Computed values

With HSE06-D3(BJ)//r2SCAN+rVV10, we obtain for the etch step (*Si)Ge(OH)3 + HF(g) → *SiH + GeF(OH)3(g) (HF breaking the last Ge-Si back bond) on (111)-oriented silicon in which every top surface atom carries one H atom (computational cell spanning 1.15 nm² in the surface plane) (remark: its k-points omit Γ, so the gap may be too wide) a calculated gap of the thin slab with its surface states (before the step) of 1.85 eV, a highest occupied level of the slab (before the step, relative to vacuum) of -5.44 eV, a lowest unoccupied level of the slab (before the step, relative to vacuum) of -3.59 eV, a calculated gap of the thin slab with its surface states (at the transition state) of 1.86 eV, a calculated gap of the thin slab with its surface states (after the step, with any gaseous product gone) of 1.85 eV and a highest occupied level of the slab (after the step, with any gaseous product gone, relative to vacuum) of -5.27 eV.